Computed values

Task: estimate the HSEsol result for MnPdSb4 (P2/m) (spins up-down-up-down) (remark: doubtful: it includes the strain energy of another functional's geometry).
Answer: energy relative to the parallel start -3.566 meV per Mn atom

Q: What does AM05 give for B$_5$AlN$_4$P$_2$ (R3, no. 146) (under biaxial strain of -1% in the (0001) plane)?
A: The mean electron mass is 0.69 electron masses.

Q: What does MACE-MPA-0 (machine-learned potential) give for Co$_7$Sn (Fm$\bar{3}$m, no. 225) (ε_[110] = +2.4%, uniaxial)?
A: The energy relative to the unstrained cell is 4.088 meV/atom and the uniaxial stress, positive in tension is 4.261 GPa.

Task: estimate the SCAN result for KLaSn$_2$O$_6$ (P4/mmm, no. 123) (ε_[100] = -1.2%, uniaxial) (remark: doubtful).
Answer: hole mass (harmonic mean over directions) 2.380 m_e

Task: estimate the HSE result for Cd$_2$Zr$_3$O$_8$ (C2/m, no. 12) (under biaxial strain of +1% in the (010) plane).
Answer: calculated smallest direct gap 4.847 eV, energy relative to the unstrained cell 1.767 meV/atom and mean in-plane stress, positive in tension 2.229 GPa

Q: What does PET-OMat-S+D3(BJ) (machine-learned potential) give for ordered Cs$_{0.5}$K$_{0.5}$PbAs (P3m1, no. 156)?
A: The energy of formation is -0.31 eV per atom.

Task: estimate the GGA-PBEsol result for Na2IrF6 (P-31m) (-0.5% biaxial strain in the (0001) plane).
Answer: volume 13.4 Å³ per atom

Q: What does r²SCAN+rVV10 give for ScIr$_2$Ga$_4$ (R$\bar{3}$m, no. 166)?
A: The energy of formation is -0.68 eV per atom.